* Al₄TeSe₂S [P3m1]: PBE+D3(BJ) a 3.770 angstrom, cell length c 16.35 angstrom, density 3.512 g/cm³, ⟨dNN⟩ 2.471 angstrom, shortest bond length from Te to its first coordination sphere 2.605 angstrom, first-shell Te bond distance (max.) 2.605 angstrom